Computed values

gadolinium yttrium oxide Gd5Y3O12 (I2_12_12_1), (101) surface, terminated by GdO2 over O, from the bulk band edges / r²SCAN / electron affinity: 0.95 eV
rubidium sulfide Rb2S5 (P2_12_12_1), (010) surface, terminated by a half layer of Rb2S2 over S, S, S, RbS, RbS, S, S, S and Rb2S2, from the bulk band edges / r²SCAN+rVV10 / electron affinity: 2.60 eV
Ba3CaO4 (Amm2), (100) surface, ending in Ba2O2 over BaCaO2, from the bulk band edges / r²SCAN / electron affinity: -0.08 eV
CdMgGe2P4(101) slab (I-4), terminated by a half layer of P over Cd, from the bulk band edges / HSE / electron affinity: 3.07 eV
chalcopyrite BeGeAs2(101) slab, terminated by a half layer of As over Be, from the bulk band edges / HSE / electron affinity: 3.57 eV
C14H14CoN2O8(001) slab (P-1), terminated by a half layer of O over H and Co, from the bulk band edges / HSE / electron affinity: 3.54 eV
gallium vanadium molybdenum oxide Ga2VMoO6 (C2/c), (110) surface, terminated by O over V, from the bulk band edges / r²SCAN+U / electron affinity: 4.08 eV
strontium ruthenium oxide SrRuO3 (P2_1/m), (100) surface, terminated by O over Sr, from the bulk band edges / r²SCAN / electron affinity: 3.34 eV
Sb2O5(20-1) slab (C2/c), terminated by O (out of 3 O) over a half layer of Sb, O, 2 O (out of 3 O) and O, from the bulk band edges / HSE (remark: The electron affinity lies outside the usual range, so it may be wrong) / electron affinity: 9.15 eV
NH4BPO4F(210) slab (P2_13), terminated by a half layer of F over HB2O, from the bulk band edges / r²SCAN / electron affinity: 0.95 eV
SnCd2SiP4(101) slab (I-4), terminated by a half layer of P over Cd, from the bulk band edges / HSE / electron affinity: 3.87 eV
barium magnesium phosphide BaMg2P2 (P-3m1), (0001) surface, terminated by a half layer of Ba over P, from the bulk band edges / HSE (remark: The ionisation energy lies outside the usual range, so it may be wrong) / electron affinity: -0.08 eV
BaPdF4 (I4/mcm), (112) surface, ending in F over 2 F, from the bulk band edges / HSE / electron affinity: 3.29 eV
silver zinc aluminum sulfide AgZn2AlS4 (I-42m), (101) surface, terminated by a half layer of Ag over S, from the bulk band edges / HSE / electron affinity: 3.56 eV
Ni3Mo2O11Se(010) slab (P-1), terminated by a half layer of O over Se, from the bulk band edges / r²SCAN+U / electron affinity: 4.90 eV
enargite Cu3AsS4(010) slab, terminated by Cu2S2 over CuAsS2, from the bulk band edges / HSE / electron affinity: 4.60 eV
tin ruthenium telluride SnRuTe (P2_1/c), (010) surface, terminated by Sn over Te, from the bulk band edges / HSE / electron affinity: 4.63 eV
strontium calcium rhodium oxide Sr3CaRhO6 (R-3c), (02-21) surface, terminated by O over O, SrCaO (out of SrCaO2) and O, from the bulk band edges / r²SCAN / electron affinity: 4.14 eV
RhNiBO5(110) slab (Cc), terminated by O over B, O and NiO, from the bulk band edges / r²SCAN / electron affinity: 6.77 eV
gadolinium copper oxide Gd2CuO4 (Cmce), (111) surface, terminated by O over 2 Cu, from the bulk band edges / r²SCAN / electron affinity: 5.13 eV
ordered Ga0.75Al0.25N(010) slab (Pm), terminated by Ga2N2 over GaAlN2, from the bulk band edges / r²SCAN / electron affinity: 3.25 eV
hexagonal GeSb4Te7(0001) slab, terminated by Te over Sb, Te and Ge, from the bulk band edges / HSE / electron affinity: 4.14 eV
barium zinc oxide Ba2ZnO3 (C2/c), (010) surface, terminated by 2 Ba over 2 O, from the bulk band edges / HSE / electron affinity: -0.93 eV
lead tin telluride PbSnTe2 (R-3m), (10-11) surface, terminated by a half layer of Pb over Te, from the bulk band edges / r²SCAN+rVV10 / electron affinity: 3.70 eV
ordered CaSe0.8S0.2(001) slab (Immm), terminated by a half layer of CaSe over CaSe, CaSe and CaS, from the bulk band edges / r²SCAN+rVV10 / electron affinity: 2.59 eV
sodium magnesium nickel hydride Na2Mg2NiH6 (Pnma), (101) surface, terminated by Na over 2 H (out of NaH2), Na, Na (out of NaH2) and NaH3, from the bulk band edges / r²SCAN / electron affinity: 0.70 eV
Ti3SnO8 (Immm), (011) surface, ending in 2 O over 2 Ti, from the bulk band edges / HSE / electron affinity: 5.21 eV
cubic double perovskite BiKRb2F6(100) slab, terminated by a half layer of Rb over F, from the bulk band edges / r²SCAN / electron affinity: -0.10 eV
Ruddlesden-Popper Al2La2SrO7(103) slab, terminated by a half layer of Sr over O, from the bulk band edges / r²SCAN / electron affinity: 1.45 eV
hafnium nickel antimonide Hf3Ni4Sb4 (I-42m), (001) surface, terminated by a half layer of Ni over HfSb2, from the bulk band edges / r²SCAN / electron affinity: 3.95 eV
TeSO5(001) slab (P-1), terminated by O (out of SO) over O, O, S (out of SO) and O, from the bulk band edges / r²SCAN+rVV10 / electron affinity: 4.98 eV
C13H14Cl2N2Pb (P21/m), (001) surface, ending in Cl over 2 H, from the bulk band edges / HSE / electron affinity: 2.21 eV